Calculated properties

Crystal	Space group	System	Method	Density of electronic states g(E) within roughly 0.2 eV on either side of the Fermi level [states/eV per atom]	⟨vF⟩ [10⁵ m/s]	Electron spin polarization in an energy window around EF [%]	Largest on-site spin moment [Bohr magnetons]	Strain-induced change in total energy [meV per atom]	Average in-plane stress (tensile positive) [GPa]
Fe2CoNi	P4/mmm	-1% isotropic strain within the (100) plane	DFT-PBEsol	1.156	2.416	-75.22	2.659	-0.190	0.107